Computed values

compound, space group, functional, remark, result
intermetallic Sc2ZrZn, #44, r²SCAN, -, mean Bader basin volume V_Bader of Sc 14.3 Å³; mean Bader basin volume V_Bader of Zr 29.4 Å³; mean Bader basin volume V_Bader of Zn 27.1 Å³
SmAgS2, P43212, HSE, 4f levels left out, computed band gap E_g 2.76 eV
ZrV6Ge6 (zirconium vanadium germanide), #191, r²SCAN, -, imaginary part of the dielectric constant due to interband transitions at 3 eV 15; imaginary part of the dielectric constant due to interband transitions at 5 eV 15
NbRuRhGe, I-4m2, r²SCAN, -, ρλ along the worst axis 40.6 ×10⁻¹⁶ Ω m²
Cs3Y2ScSe6 (cesium yttrium scandium selenide), #12, r²SCAN+rVV10, -, electron m* at 3° relative to the a–b plane normal 0.65 mₑ; electron mass transverse to that direction 0.49 mₑ
Y5Bi4As (yttrium bismuth arsenide), #139, r²SCAN+rVV10, -, occupied As 4s band center relative to the Fermi level -10.53 eV; number of 4p electrons per arsenic atom in filled states 4.1; occupied As 4p band center relative to the Fermi level -2.52 eV
intermetallic TiMoSn, #139, r²SCAN, -, density of states at the Fermi energy 0.85 per eV per atom
intermetallic YZn3Ga, #107, r²SCAN, -, density of states at the Fermi energy 0.33 per eV per atom